{"compound": "low-density amorphous structure of InGaZnO4 at 4.75 grams per cubic centimetre", "system": "Ga atom (bonded to 5 O at 1.90 to 1.99 Å), undefected host, quenched structure no. 5", "method": "LAK on r2SCAN geometries", "remark": "such values missed their lab check; a learned potential made the glass", "NQCC C_Q for Ga-71 [MHz]": 11.4}
{"compound": "Si(110), with one F on each top Si atom", "system": "etch step (*Si)SiF3 + HF(g) → *SiH + SiF4(g) (HF breaking the last Si-Si back bond; once the site has reacted with 2 F2), 1.25 nm² cell", "method": "RPBE//r2SCAN+rVV10", "remark": "not checked against measurements; may include the relief of strain in an etched pit", "ΔE_rxn with reactants and products at infinite separation [eV]": -3.64, "ΔE (separated reactants → adsorbed products) [eV]": -3.15, "energy required to desorb the volatile reaction product [eV]": -0.49}
{"compound": "gas-phase EI fragmentation Si2H6 + e⁻ → [SiH3]⁺ + SiH3 + 2e⁻", "method": "ωB97M-V//ωB97X-D3(BJ)", "remark": "not checked against measurements", "0 K thermochemical limit for the reaction [eV]": 11.26}
{"compound": "V_O near the a-ZrO2/a-Al2O3 interface", "system": "distance to interface 1 = 1.8 Å, in a-ZrO2, Zr coordination number 4", "method": "HISS", "remark": "one site in one model; the glass itself may hold the carrier; the same calculation in HSE06 missed its lab check", "ε(+1/0) − E_VBM, a-ZrO2 [eV]": 5.28}
{"compound": "Pt in place of one Rh atom 4.3 Å below the Al/Rh-terminated RhAl(110) surface", "method": "RPBE on rescaled rev-vdW-DF2 geometries", "remark": "the same calculation in rev-vdW-DF2 missed its lab check on pure metals", "substitutional energy of Pt at the Rh site (μ_Pt and μ_Rh from the pure solids) [eV]": 0.29}
{"compound": "amorphous Al2O3 with 7.2 OH groups/nm²", "system": "C atom (bonded to 2 O and C) of intact adsorbed EtCOOH, areal coverage of 0.90 per square nanometer", "method": "r2SCAN ΔSCF on r2SCAN+rVV10 geometries", "remark": "not checked against measurements; one small patch, and a learned potential made the glass; the surface is metastable, as it has a lower form; less sure, as electrons probably drifted into a level that the hole pulls down", "core-level C 1s binding-energy shift (relative to C bonded to 2 O and C in gaseous EtCOOH) [eV]": 0.01, "final-state (screening) part of the C 1s shift (relative to C bonded to 2 O and C in gaseous EtCOOH) [eV]": -1.23}
{"compound": "reaction of RuF5(g) with 5/2 SiH(CH3)3(g) to give Ru(s), 5/2 SiF(CH3)3(g) and 5/2 HF(g)", "method": "optB88-vdW//rev-vdW-DF2", "remark": "this method missed its lab check, putting depositions too far uphill", "electronic energy change of the reaction, ΔE [eV]": -7.63, "free energy of reaction, ΔGr, at 200 °C and a partial pressure of 1 bar for each gas [eV]": -8.29, "free energy of reaction, ΔGr, at 300 °C and a partial pressure of 1 bar for each gas [eV]": -8.45, "free energy of reaction, ΔGr, at 400 °C and a partial pressure of 1 bar for each gas [eV]": -8.62}
{"compound": "amorphous SiO2 with 4.1 Si-CH3 per nm²", "system": "etch step (*O)3Si(CH3) + H2O(g) → (*O)2Si(CH3)(OH) + *OH (H2O breaking the Si-O back bond), at the Si that starts bonded to O at 1.62, O at 1.64, O at 1.67 and C at 1.85 Å, whose 1.62 Å bond breaks, 1.45 nm² cell", "method": "transition-state theory on HSE06-D3(BJ)//r2SCAN+rVV10 with a ωB97M-V cluster correction", "remark": "r2SCAN+rVV10 missed its lab check on barriers; may include the release of crowding strain; one patch of a glass that a learned potential made; one site of one small amorphous model", "log10 of the reaction rate per free site in s⁻¹ from the gas phase at 1 Torr and 25 °C": -18.2, "log10 of the reaction rate per free site in s⁻¹ from the gas phase at 1 Torr and 250 °C": -9.5, "log10 of the reaction rate per free site in s⁻¹ from the gas phase at 1 Torr and 600 °C": -4.8, "decadic logarithm of the barrier-crossing rate constant in s⁻¹ from the adsorbed state at 25 °C": -13.9, "decadic logarithm of the barrier-crossing rate constant in s⁻¹ from the adsorbed state at 250 °C": -3.3, "decadic logarithm of the barrier-crossing rate constant in s⁻¹ from the adsorbed state at 600 °C": 2.3}